Simulation summary

crystal	symmetry	functional	result
intermetallic VW$_{2}$	I4/mmm	r2SCAN	N(E$_{F}$) 0.43 per eV per atom
Sr2CoWO6	C2/m	r2SCAN+U	energy separation to the next valence band of the same spin 0.05 eV
NiRhO4	I41md	r2SCAN+U	N(E$_{F}$) 0.47 per eV per atom
cesium lead aluminum selenide (CsPbAlSe$_{3}$)	Cmcm	r2SCAN+rVV10	average Cs Bader charge 0.81 e; average Pb Bader charge 0.96 e; average Al Bader charge 2.17 e; average Se Bader charge -1.31 e
C$_{4}$H$_{14}$N$_{2}$O$_{7}$S$_{2}$Zn	P-1	r2SCAN+rVV10	electron occupation of the 2p subshell per nitrogen atom 3.4; N 2p-band center vs. VBM (occupied states) -7.66 eV; electron occupation of the 1s subshell per hydrogen atom 0.5; H 1s-band center vs. VBM (occupied states) -6.57 eV; electron occupation of the 3d subshell per zinc atom 9.9; Zn 3d-band center vs. VBM (occupied states) -4.84 eV
lanthanum cobalt rhodium boride (La$_{2}$Co$_{2}$Rh$_{3}$B$_{4}$)	Fmmm	r2SCAN + SOC	magnetocrystalline anisotropy constant 0.013 MJ/m³; magnetic anisotropy energy (MAE) 0.0061 meV per magnetic atom
calcium manganese phosphide (CaMn$_{2}$P$_{2}$)	P-3m1	r2SCAN	electron band mass 0.82 m_0
intermetallic Sc$_{7}$Bi	Fm-3m	r2SCAN	formation energy -0.14 eV/atom
tantalum nickel germanide (TaNi$_{9}$Ge$_{2}$)	P4/mmm	r2SCAN	Ge quadrupolar coupling constant C$_{Q}$ (absolute value) 3.60 MHz; highest nuclear quadrupole resonance frequency of germanium 0.600 MHz
WMoSeS3	P-6m2	r2SCAN+rVV10	electron band mass 0.67 m_0
intermetallic Sc$_{3}$Zn$_{7}$Ga$_{4}$	C2/m	r2SCAN	dip position in the reflection spectrum 400 nm; reflectance at the dip minimum 54 %
C$_{12}$H$_{20}$Cl$_{2}$N$_{2}$OPt	P-1	r2SCAN+rVV10	effective mass of holes at 11° to the bc-plane normal 27 m_0; hole mass along an axis tilted 22° from [01−1] 34 m_0
W$_{3}$O$_{7}$F	Cmmm	r2SCAN+U	volume per atom 11.7 Å3/atom
intermetallic Sc$_{4}$RuIr$_{2}$	R-3m	r2SCAN	N(E$_{F}$) 0.49 per eV per atom
intermetallic Zr$_{2}$Pd$_{3}$Au$_{2}$	C2/m	r2SCAN	Drude plasma frequency 3.40 eV; r.m.s. Fermi speed 4.53 ×10⁵ m/s; ρλ 20.7 ×10⁻¹⁶ Ω m²; minimum plasma energy ħω_p 2.71 eV; largest principal plasma frequency 3.79 eV; ρλ product along the best axis 16.7 ×10⁻¹⁶ Ω m²
cesium plutonium oxide (Cs$_{4}$PuO$_{5}$)	I4	r2SCAN+rVV10 shifted to the HSE06 gap	absorption threshold for vertical transitions at α = 1 μm⁻¹ 4.02 eV; calculated absorption onset energy minus bandgap 0.91 eV; absorption threshold for vertical transitions at α = 10 μm⁻¹ 4.26 eV; direct absorption coefficient at 589 nm 0.00 per μm; limiting efficiency of a 0.5-micrometre-thick solar cell based on the direct absorption spectrum 0.4 %
lanthanum palladium germanide (La$_{3}$Pd$_{20}$Ge$_{6}$)	Fm-3m	r2SCAN	N(E$_{F}$) 0.38 per eV per atom
intermetallic HfRu$_{3}$Ga$_{2}$	P-3m1	r2SCAN	400–700 nm absorption cross section per volume of a sphere in water in the small-particle limit 10 μm²/μm³; 700–1350 nm absorption cross section per volume of a sphere in water in the small-particle limit 7.0 μm²/μm³
sodium beryllium hydride (Na$_{4}$BeH$_{6}$)	Cc	r2SCAN	electron DOS effective mass 7.1 m_0; conduction-band effective DOS at room temperature 4.8e+20 cm^-3; E$_{CB2}$ − E$_{CB1}$ 0.00 eV; hole effective mass 2.7 m_0; m*$_{DOS}$,h 2.6 m_0; N$_{v}$ at room temperature 1e+20 cm^-3
intermetallic Ni$_{7}$PdPt$_{3}$	P1	r2SCAN	Fermi-level DOS including spin-orbit effects 1.14 per eV per atom
intermetallic Y$_{2}$RuGa$_{6}$	P-3m1	r2SCAN	dip position in the reflection spectrum 550 nm; reflectance at the dip minimum 54 %
silver tin antimonide (Ag$_{2}$SnSb)	C2/m	r2SCAN	Fermi-level DOS including spin-orbit effects 0.32 per eV per atom
intermetallic Sc$_{2}$HfNi$_{9}$	P6$_{3}$/mmc	r2SCAN	total spin moment (SOC included) 0.46 μB per formula unit
V4Rh5Zn	P4/mmm	r2SCAN	minimum V–Rh interatomic distance 2.56 angstrom; minimum Rh–Zn interatomic distance 2.64 angstrom